Computed values

* Ba3CaIr2O9 in No. 164: r²SCAN+D3(BJ) density of states within about 0.4 eV of the Fermi energy 0.260 states/eV per atom, spin polarization near the Fermi level -53.67 %, maximum local spin moment 0.942 μB
* ZrTa3Al2C2 in No. 156: GGA-PBEsol ΔH_f -0.62 eV atom⁻¹